Calculated properties

DFT-PBEsol run on NaAlSnPbO6 (R3) finished: calculated bandgap = 0.88 eV
PBEsol+D3 run on aluminum silicide (Al6Si5) (R-3c), at a pressure of 10 GPa finished: calculated bandgap = 0.37 eV
LAK run on strontium indium oxide (Sr3In2O6) (I4/mmm), (001) in-plane biaxial strain of +1.5% finished: calculated bandgap = 1.58 eV
HSE12s run on AgAlGeO4 (C2) finished: calculated bandgap = 3.31 eV
TM run on BaSrScFeO6 (F-43m) finished: calculated bandgap = 0.21 eV
DFT (r2SCAN) run on manganese tungsten oxide (Mn3WO6) (R-3), uniaxially strained by -0.5% along [11-20] (remark: not the ground state) finished: calculated bandgap = 1.14 eV
optB86b-vdW run on niobium cobalt silicide (Nb5CoSi2) (P-4m2) finished: calculated bandgap = 0.00 eV
DFT-PBEsol run on Mg7Se5Te2 (R3m), ε = +2% along [11-20], all other strain components zero finished: calculated bandgap = 1.42 eV